## Co3Si2 (space group P-6m2), keeping the Ru3Si2 lattice
LAK results
density of states within about 0.2 eV of the Fermi level: 0.994 states/eV per atom
spin polarisation near the Fermi level: -68.74 %
largest spin moment on one atom: 1.938 μB

## Hg3Ca2Ge (space group R-3m)
WC results
remark: doubtful: the k-mesh, or the interpolation on it, may be too coarse
density of states within about 0.2 eV of the Fermi level: 0.472 states/eV per atom

## Pt2HfCo2 (space group I4/mmm)
PBEsol results
density of states within about 0.2 eV of the Fermi level: 0.863 states/eV per atom
spin polarisation near the Fermi level: -49.52 %
largest spin moment on one atom: 1.611 μB

## Ni3TiGeSi3 (space group Pm), +3% (001) biaxial strain
PBE results
density of states within about 0.2 eV of the Fermi level: 0.594 states/eV per atom
energy relative to the unstrained cell: 10.36 meV/atom
mean in-plane stress, positive in tension: 3.678 GPa

## AlB2-type VB2
PBEsol results
density of states within about 0.2 eV of the Fermi level: 0.394 states/eV per atom
mean Fermi velocity: 5.032 10⁵ m/s

## BiIn7 (space group P-6m2)
PBE+D3 results
density of states within about 0.2 eV of the Fermi level: 0.515 states/eV per atom

## ZnTa3 (space group Pmm2)
PBEsol results
density of states within about 0.2 eV of the Fermi level: 0.904 states/eV per atom

## beta′-ZnAg (space group Pm-3m)
PBEsol results
density of states within about 0.2 eV of the Fermi level: 0.240 states/eV per atom
mean Fermi velocity: 14.14 10⁵ m/s

## TaNbRu6 (space group P4/mmm), -0.75% uniaxial strain along [100]
r2SCAN results
density of states within about 0.2 eV of the Fermi level: 1.098 states/eV per atom
uniaxial stress, positive in tension: -1.624 GPa

## MoNbSe4 (space group P-6m2), -1.2% (0001) biaxial strain
rev-vdW-DF2 results
remark: doubtful: the differences between the cells may be largely numerical noise or rounding
density of states within about 0.2 eV of the Fermi level: 0.483 states/eV per atom

## CoMo3 (space group P4/mmm)
PBE results
density of states within about 0.2 eV of the Fermi level: 1.117 states/eV per atom
mean Fermi velocity: 3.492 10⁵ m/s
spin polarisation near the Fermi level: -9.98 %
largest spin moment on one atom: 1.512 μB

## RuZrSr2O6 (space group I4/m)
PBE results
density of states within about 0.2 eV of the Fermi level: 0.249 states/eV per atom
spin polarisation near the Fermi level: -98.37 %
largest spin moment on one atom: 1.461 μB

## TaTiSr2O6 (space group P4/mmm)
LAK results
density of states within about 0.2 eV of the Fermi level: 0.222 states/eV per atom

## CuCo2Nb (space group P3m1)
PW91 results
density of states within about 0.2 eV of the Fermi level: 0.875 states/eV per atom
mean Fermi velocity: 3.193 10⁵ m/s
spin polarisation near the Fermi level: -47.95 %
largest spin moment on one atom: 1.663 μB

## Ni4GeSi3 (space group R3), -2.25% biaxial strain in the (10-10) plane, other dimensions held
PBE results
density of states within about 0.2 eV of the Fermi level: 0.335 states/eV per atom
energy relative to the unstrained cell: 14.75 meV/atom
mean in-plane stress, positive in tension: -9.238 GPa

## Bi2CoHf6 (space group P-62m)
PBEsol results
density of states within about 0.2 eV of the Fermi level: 0.623 states/eV per atom

## GaAgSSe, 2D slab
BLYP results
density of states within about 0.2 eV of the Fermi level: 0.743 states/eV per atom

## CuGa2SiN4 (space group P-6m2), +2.25% biaxial strain in the (0001) plane
RPBE results
density of states within about 0.2 eV of the Fermi level: 0.194 states/eV per atom

## Ge2Ti2Te5 (space group P-3m1), under uniaxial strain of +2% in the [11-20] direction
rev-vdW-DF2 results
density of states within about 0.2 eV of the Fermi level: 0.786 states/eV per atom
energy relative to the unstrained cell: 1.777 meV/atom
uniaxial stress, positive in tension: 1.098 GPa

## heazlewoodite (Ni3S2), ε_biax = +3% in the (0001) plane, all other strains zero
LDA (VWN) results
density of states within about 0.2 eV of the Fermi level: 0.449 states/eV per atom

## NbWSe2Te2 (space group P-6m2)
LDA results
density of states within about 0.2 eV of the Fermi level: 0.527 states/eV per atom

## ZnPtSeTe (space group P4/mmm)
LDA results
density of states within about 0.2 eV of the Fermi level: 0.355 states/eV per atom
mean Fermi velocity: 9.436 10⁵ m/s

## NbHfPb2O6 (space group P4/mmm), +2.4% (110) biaxial strain
PBEsol results
density of states within about 0.2 eV of the Fermi level: 0.436 states/eV per atom
energy relative to the unstrained cell: 16.33 meV/atom
mean in-plane stress, positive in tension: 7.950 GPa

## AlCuTi2 (space group P4/mmm), +1% (001) biaxial strain
LDA results
density of states within about 0.2 eV of the Fermi level: 1.004 states/eV per atom